Zn₂HfZrN₄ (space group #10)
functional: HSE06
remark: without LO-TO splitting
maximum zone-center phonon frequency (no LO-TO splitting): 667 cm⁻¹